Simulation summary

HSE run on interstitial H near the Al2O3/Al0.25Ga0.75N(0001) interface, 5.0 Å into the Al0.25Ga0.75N from interface 2, the N face, (000-1), of Al0.25Ga0.75N against Al2O3, bonded to 1 N at charge +1, bonded to 1 Al + 2 Ga at charge -1 (remark: one site in one model; shallow levels aren't counted) finished: thermodynamically stable charge state for EF at the Al0.25Ga0.75N valence band maximum = 1 e, stable charge state at the CBM of Al0.25Ga0.75N = -1 e